When rhombohedral Al<sub>4</sub>C<sub>3</sub> in R-3m, no. 166 is calculated with DFT-r2SCAN, the binding energy of a hydrogen-like donor is 24.7 meV, the orbital radius of a hydrogen-like donor is 17.9 Å and the static permittivity that screens a point charge is 15.8. When orthorhombic Al<sub>2</sub>In<sub>2</sub>Zn<sub>3</sub>CdAs<sub>4</sub>S<sub>4</sub> in Cmm2, no. 35 is calculated with DFT-r2SCAN, the binding energy of a hydrogen-like donor is 13.5 meV, the orbital radius of a hydrogen-like donor is 46.0 Å and the static permittivity that screens a point charge is 11.5. We ran r2SCAN+rVV10 on tetragonal InSr<sub>2</sub>O<sub>3</sub>Cl in P-42<sub>1</sub>m, no. 113 and found that its binding energy of a hydrogen-like donor is 42.13 meV, its orbital radius of a hydrogen-like donor is 12.3 Å and its static permittivity that screens a point charge is 14.1. When In3GaS6 in I41/amd is calculated with DFT-r2SCAN, the binding energy of a hydrogen-like donor is 16.93 meV, the orbital radius of a hydrogen-like donor is 31.2 Å and the static permittivity that screens a point charge is 13.6. We ran DFT-r2SCAN on tetragonal ZnCdSi<sub>2</sub>P<sub>4</sub> in I-4, no. 82 and found that its binding energy of a hydrogen-like donor is 47.8 meV, its orbital radius of a hydrogen-like donor is 12.6 Å and its static permittivity that screens a point charge is 11.8. We ran r2SCAN+rVV10 on orthorhombic AlBa<sub>3</sub>As<sub>3</sub> in Cmce, no. 64 and found that its binding energy of a hydrogen-like donor is 34.0 meV, its orbital radius of a hydrogen-like donor is 11.2 Å and its static permittivity that screens a point charge is 19.0. When monoclinic In<sub>2</sub>Li<sub>2</sub>TeSe<sub>3</sub> in Pm, no. 6 is calculated with r2SCAN+rVV10, the binding energy of a hydrogen-like donor is 3.9 meV, the orbital radius of a hydrogen-like donor is 49.3 Å and the static permittivity that screens a point charge is 37.6. We ran DFT-r2SCAN on tetragonal Ga<sub>2</sub>ZnSe<sub>2</sub>S<sub>2</sub> in P-42<sub>1</sub>m, no. 113 and found that its binding energy of a hydrogen-like donor is 33.1 meV, its orbital radius of a hydrogen-like donor is 23.2 Å and its static permittivity that screens a point charge is 9.4. We ran r2SCAN+rVV10 on trigonal Cd<sub>2</sub>SrAs<sub>2</sub> in P-3m1, no. 164 and found that its binding energy of a hydrogen-like donor is 2.8 meV, its orbital radius of a hydrogen-like donor is 131.3 Å and its static permittivity that screens a point charge is 19.2. When Ba2ZnS3 in Pnma is calculated with DFT-r2SCAN, the binding energy of a hydrogen-like donor is 62.3 meV and the orbital radius of a hydrogen-like donor is 9.4 Å. We ran r2SCAN+rVV10 on tetragonal Ga<sub>2</sub>ZnGeAs<sub>4</sub> in I-42m, no. 121 and found that its binding energy of a hydrogen-like donor is 3.6 meV, its orbital radius of a hydrogen-like donor is 142.6 Å and its static permittivity that screens a point charge is 14.0. When GaN in P42/mnm is calculated with DFT-r2SCAN, the binding energy of a hydrogen-like donor is 31.6 meV, the orbital radius of a hydrogen-like donor is 23.8 Å and the static permittivity that screens a point charge is 9.6.